Computed values

- monoclinic Li3Ti4NiPt3In3Sn (Cm): HSE06 hybrid DFT calculated E_gap 0.96 eV